First-principles data

When orthorhombic BaNiSn in Pnma is calculated with r2SCAN, the DOS(EF) is 0.66 per eV per atom.